According to r²SCAN, Ba2YBiO6 (11-20) [R-3] (on: anion) has an energy of adsorption Ead of H bound to an anion of -1.97 eV.
According to r²SCAN, CeSnOS2 [P4/nmm] (remark: the magnetic order is undecided) has a site magnetic moment (max.) of 0.59 μB, a Js of 0.07 T, a magnitude of the spin polarisation P at the Fermi energy of 75 % and a magnetic energy difference ΔE = E_other − EFM (lowest-energy other order) of 1 meV per magnetic atom.